Simulation summary

DFT (LDA) run on Si2CGe (space group P3m1, No. 156), (0001) biaxial strain, ε = -1% finished: density of states within about 0.4 eV of the Fermi level = 0.220 states/eV per atom